| crystal | space group | theory | result |
|---|---|---|---|
| Hg2Mo2O7 | P2/c, No. 13 | r2SCAN meta-GGA | electron DOS mass m_de 4.0 m_0; N_c at 300 K 2e+20 cm⁻³; CB1–CB2 separation 0.00 eV; hole effective mass m_p* 2.6 m_0; effective hole mass for density of states calculations 3.3 m_0; effective density of states for holes at T = 300 K 1.5e+20 cm⁻³ |
| RbFeS2 | Immm, No. 71 | r2SCAN+rVV10 | electron DOS mass m_de 9.1 m_0; N_c at 300 K 6.9e+20 cm⁻³; energy of the next same-spin conduction band above the lowest conduction band 0.01 eV; hole effective mass m_p* 1.2 m_0; effective hole mass for density of states calculations 2.6 m_0; effective density of states for holes at T = 300 K 1.1e+20 cm⁻³ |
| Cs2Cu2NiF6 | C2/m, No. 12 | r2SCAN+U | electron DOS mass m_de 0.68 m_0; N_c at 300 K 1.4e+19 cm⁻³; energy of the next same-spin conduction band above the lowest conduction band 0.73 eV; hole effective mass m_p* 34 m_0; effective hole mass for density of states calculations 22 m_0; effective density of states for holes at T = 300 K 2.5e+21 cm⁻³ |
| FrCuO2 | Cmcm, No. 63 | r2SCAN meta-GGA | electron DOS mass m_de 7.8 m_0; N_c at 300 K 5.5e+20 cm⁻³; CB1–CB2 separation 0.00 eV; hole effective mass m_p* 2.8 m_0; effective hole mass for density of states calculations 5.7 m_0; effective density of states for holes at T = 300 K 3.4e+20 cm⁻³ |
| MnVO3 | Cmcm, No. 63 | r2SCAN+U | electron DOS mass m_de 2.7 m_0; N_c at 300 K 1.1e+20 cm⁻³; energy of the next same-spin conduction band above the lowest conduction band 0.00 eV; E_CBM(opposite spin) − E_CBM 0.64 eV; hole effective mass m_p* 5.5 m_0; effective hole mass for density of states calculations 9.9 m_0 |
| K3IrF8 | I4/mmm, No. 139 | r2SCAN meta-GGA | electron DOS mass m_de 34 m_0; N_c at 300 K 4.9e+21 cm⁻³; CB1–CB2 separation 0.00 eV; hole effective mass m_p* 35 m_0; effective hole mass for density of states calculations 30 m_0; effective density of states for holes at T = 300 K 4.1e+21 cm⁻³ |
| AmCm3(PO4)4 | Cm | r2SCAN meta-GGA | electron DOS mass m_de 16 m_0; N_c at 300 K 1.7e+21 cm⁻³; energy of the next same-spin conduction band above the lowest conduction band 2.51 eV; E_CBM(opposite spin) − E_CBM 0.01 eV; effective hole mass for density of states calculations 17 m_0; effective density of states for holes at T = 300 K 1.7e+21 cm⁻³ |
| ordered Rb1.5Li1.5As | R-3m, No. 166 | r2SCAN+rVV10 | electron DOS mass m_de 0.21 m_0; N_c at 300 K 2.5e+18 cm⁻³; CB1–CB2 separation 1.14 eV; hole effective mass m_p* 2.6 m_0; effective hole mass for density of states calculations 8.3 m_0; effective density of states for holes at T = 300 K 6e+20 cm⁻³ |